Simulation summary

| Crystal | Symmetry | Case | Theory | Remark | Result |
|---|---|---|---|---|---|
| Ru(0001) with no preadsorbed species | - | band of the rock of CH3 bonded to three Ru (2 modes per cell) at the reacting site before the step Me* → CH2* + H* (earlier: Me is adsorbed alone), 1.0 nm² surface cell | r2SCAN+rVV10 | not checked against measurements | infrared intensity (per cell, field normal to the surface) 0.0 km/mol |
| gas-phase dissociation PtHMe(cod) → PtMe(cod) + H | - | cod: 1,5-cyclooctadiene | B2GP-PLYP-D3(BJ)//ωB97X-D3(BJ) | not checked against measurements | bond dissociation energy at 0 K 3.46 eV |
| added Sn atom in a-SiCN:H (H content 21 at.%) | - | q = +4 e, Fermi level in mid-gap, arithmetic mean over the global-minimum sites of the cells | r2SCAN+rVV10 on r2SCAN geometries | not checked against measurements; the glass is a bond-switching model; charge or spin leaves the guest in some cells; the guest binds to a flaw of the glass in some cells | solution energy (against bulk Sn) 5.18 eV; solution energy (against a free Sn atom) 1.79 eV |
| cubic SrTiO3 (Pm-3m) with a 6.25% Sn fraction on the Ti sublattice (1.0×10²¹ cm⁻³) | - | periodic dopants in the neutral charge state, lattice vectors of the r2SCAN-relaxed undoped host, spin-orbit effects omitted | TASK on r2SCAN geometries | not checked against measurements; forms that distort the whole host were lower | shift on doping of the lowest level into which the conduction band edge splits 0.054 eV; spectral weight of the lowest level into which the conduction band edge splits 72 %; shift on doping of the second-lowest level into which the conduction band edge splits 0.334 eV; spectral weight of the second-lowest level into which the conduction band edge splits 21 % |
| gas-phase oxidative addition Mo(EtCp)2 + SiH4 → MoH(EtCp)2(SiH3) | - | - | PW6B95-D3(BJ)//ωB97X-D3(BJ) | the same calculation in ωB97M-V missed its lab check on activation energies; spin-contaminated | activation enthalpy at 298 K (from separated reactants, singlet path) 25.7 kJ/mol |
| hafnium zirconium oxide (HfZrO4) | Cmmm, orthorhombic | Li in an interstitial position | r2SCAN meta-GGA | this charge state isn't settled | Bader charge of the Li atom (defect charge -1) 0.88 e |
| NH-terminated TiN(111) (1 ML of NH on the sites of the next N layer) | - | C atom (in C2H5Zn; bonded to 3 H and C) of the adsorbed product of the step N-H* + ZnEt2 → N-ZnEt* + C2H6, at a coverage of 1.08/nm² | r2SCAN ΔSCF on r2SCAN+rVV10 geometries | not checked against measurements; an idealized termination; the product may have lower forms | initial-state part of the C 1s shift (relative to C bonded to 3 H and C in gaseous ZnEt2, after adding the adsorbate-free surface's work function) -0.64 eV |
| α-cristobalite SiO2(101) with 4.9 single silanols per nm² | - | V atom (in ClHO2V; bonded to 2 O and Cl, and to O of the surface) of the adsorbed product of the step O-VOCl2* + H2O → O-VOCl(OH)* + HCl (earlier: VOCl3 binds at O-H and loses Cl as HCl), coverage 0.61 per nm² | r2SCAN on r2SCAN+rVV10 geometries | the product may have lower forms; less sure, as electrons probably drifted into a level that the hole pulls down | Bader charge of V (with the core hole, counting its charge) 1.85 e; adsorbate's gain of Bader electrons with the core hole (which overstates the charge transfer) 0.42 |
| non-crystalline In-Ga oxide of metal composition In:Ga = 1:1 | - | O atom (bonded to 2 In and 1 Ga; 3.93 Å from the defect) at interstitial H (charge -1; as a hydroxyl; nearest metals In at 2.5 Å, In at 2.5 Å, In at 2.6 Å, In at 2.8 Å and Ga at 3.0 Å) | r2SCAN meta-GGA | such values missed their lab check; a learned potential made the glass; metals trap two of the electrons, and in HSE06 such forms are almost never as stable as charge +1; includes a lasting rearrangement of the glass | quadrupole coupling C_Q of ¹⁷O 5.08 MHz; field-gradient asymmetry η 0.84 |
| hafnium oxide (HfO2) | Pca2_1, orthorhombic | Zr-for-Hf substitution next to a F-for-O substitution, charge 0, spin 1/2, on the O site with 3 Hf at a mean 2.10 Å, about C1 symmetry, nucleus: Hf with 7 O at 2.06 to 2.25 Å, 3.22 Å from the atom with the most spin | HSE06 hybrid DFT | the electron may be partly the host's own | net spin on the atom (in its Voronoi cell) 0.091 electrons; net p spin on the atom (in its PAW sphere) 0.002 electrons; net d spin on the atom (in its PAW sphere) 0.074 electrons |
| SiH2N(CH3)2(ads) → SiHN(CH3)2(ads) + H(ads) on CoSi2(110) with mixed Co/Si termination | - | - | harmonic transition-state theory on RPBE//rev-vdW-DF2 | - | log10 of the backward rate constant in s⁻¹ (300 °C, per site at unit coverages) 8.6 |
| Al-terminated NiAl(100) slab with W substituted at one Al site 5.7 Å below the surface | - | - | rev-vdW-DF2 | this method missed its lab check on pure metals; the clean slab may be magnetic | substitution energy (W taken from solid W, Al returned to solid Al) 2.49 eV |
| amorphous phase of In-Ga-Zn-O with 1:3:6 cation stoichiometry | - | O atom (bonded to 1 Ga and 3 Zn; 2.58 Å from the defect) at interstitial H (charge -1; as H on metal; nearest metals Zn at 1.7 Å, Zn at 1.9 Å, Zn at 2.0 Å, Zn at 3.1 Å and Zn at 3.4 Å) | LAK on r2SCAN geometries | such values missed their lab check; a learned potential made the glass; usually not the lowest form at this charge; includes a lasting rearrangement of the glass | quadrupole coupling C_Q of ¹⁷O 2.90 MHz |
| an antiparallel bilayer of GaSe-type InS on SnSe2 in AbC BaaB stacking | - | sites lettered from the bottom, anions in capitals, strained to a common lattice | rev-vdW-DF2 | not checked against measurements; sensitive to the choice of valence shells | energy relative to AbC AccA stacking 3.21 meV per unit cell; interlayer spacing between the facing atomic planes 2.987 Å |
| Ge vacancy with added 3 H near the interface of pseudomorphic Si0.5Ge0.5 on Si(001) | - | 3.5 Å from interface 1 on the Si0.5Ge0.5 side | HISS | one site in one model; one charge is only metastable; the same calculation in HSE06 missed its lab check | transition level above valence band of Si0.5Ge0.5 (+1/0) -0.08 eV |
| amorphous phase of In-Ga-Zn-O with 5:1:6 cation stoichiometry | - | O atom (bonded to 1 In, 1 Ga and 2 Zn at 1.88 to 2.27 Å), quenched structure 6, no defects | r2SCAN with semicore states | such values missed their lab check; a learned potential made the glass | quadrupole coupling C_Q of ¹⁷O -2.57 MHz |
| aqueous-phase reaction between H3PO4 and HfF3(NH2) forming NH3 and P(O)(OH)2(OHfF3) | - | 1 M in pure H2O, no dissociation, no explicit solvent waters | ωB97M-V/SMD//B3LYP-D4 | checked against only a few measurements | Gibbs energy of reaction at 25 °C -80.7 kJ/mol; electronic energy of reaction -94.8 kJ/mol |
| NbAl3 | I4/mmm | Sc migration by the vacancy mechanism, on Al's site, paired with a vacancy of Al, rich limits set by the pure elements or spontaneous vacancies, ignoring other compounds | RPBE on r2SCAN geometries | the same calculation in r2SCAN missed its lab check; diffusion in real samples may be far faster | activation energy of diffusion with equilibrium vacancies (Nb-rich) 2.63 eV; activation energy of diffusion with equilibrium vacancies (Al-rich) 3.19 eV |
| an O vacancy with added N near the interface of amorphous SiO2 on amorphous InGaZnO4 | - | 2.2 Å into the amorphous InGaZnO4 from interface 1 | HSE06 hybrid DFT | one site in one model; a lower structure may be missing; the passivant doesn't stay bonded at the defect; includes a wider rearrangement of the stack; an unsure charge correction; not checked against measurements | passivation reaction energy (negative if exothermic) exchanging atoms with N2 molecules (Fermi level at mid-gap of amorphous InGaZnO4) 1.19 eV; passivation reaction energy (negative if exothermic) from NH3, releasing 3/2 H2 (Fermi level at mid-gap of amorphous InGaZnO4) 2.30 eV |
| zinc-blende GaAs | F-43m | Ga on As's site next to Se on As's site, charge -1 | r2SCAN meta-GGA | - | Bader charge of Ga (one atom 4.3 Å from the defect's centre) 0.72 e; Bader charge of As (mean over 6 atoms 5.3 Å from the defect's centre) -0.67 e; Bader charge of As (mean over 2 atoms 6.0 Å from the defect's centre) -0.67 e |
| product complex of the gas-phase protolysis MnCp2 + CH3C(O)OH → Mn(CH3C(O)O)Cp + CpH | - | sextet | PW6B95-D3(BJ)//ωB97X-D3(BJ) | not checked against measurements; a ground state's spin is unsure | enthalpy at 298 K relative to the separated reactants -67.4 kJ/mol |
| first TS of Si-N bond scission by the H2F3⁻ ion in aqueous solution (Si(NHSiH3)2(NH2)-NHSiH3 cluster model of silicon nitride) | - | 3 further explicit waters, etchant at 1 mol/L, associative path; at this point: Si-F forms | ωB97M-V/SMD//B3LYP-D4 | - | Si-N Wiberg bond order (bond to the leaving group) 0.74; intrinsic atomic orbital charge on the central Si 1.75 e; intrinsic atomic orbital charge on the leaving N -1.19 e; Si-F Wiberg bond order (forming bond) 0.13 |
| hydroxylated In2O3(111) surface of the bixbyite phase, with 3.4 bridging OH per nm² | - | reaction O-H* + SiCl4 → O-SiCl3* + HCl (first ligand exchange), cell area 1.78 nm² | RPBE//r2SCAN+rVV10 | r2SCAN+rVV10 missed its lab check on barriers; a barrierless path may exist; a higher saddle may lie on the way; the saddle covers only a later part of the step | activation barrier (from the start of the path) 0.06 eV; transition-state energy (relative to the separated reactants) -0.06 eV; overall barrier (largest rise from any state to a later one, desorption included) 0.08 eV |
| isolated In(ads) at step B (triangular microfacet) of Zn(0001) | - | - | r2SCAN+rVV10 | this method missed its lab check on barriers | hopping barrier along the step's foot 0.062 eV; barrier for descending the step by a hop, from its upper edge 0.188 eV; barrier for descending the step by exchange, from its upper edge 0.231 eV |